Computed values

r2SCAN meta-GGA predicts that AlGaAg₂Sr in No. 129 has an Al 3p orbital occupancy per atom of 2.7 and a barycentre of the filled part of the Al 3p band referenced to the Fermi energy of -2.23 eV. r2SCAN meta-GGA gives NpCaP₂ in No. 166 a Np spin moment magnitude (with SOC) of 2.97 Bohr magnetons and a P spin moment magnitude (with SOC) of 0.14 Bohr magnetons.